Calculated properties

- Ca4Mg2As2BiSb (Cm): hybrid DFT (HSE06) energy relative to the composition-weighted average of Ca2MgAsSb and Ca2MgAsBi in their Cmc21 forms 0.682 meV atom⁻¹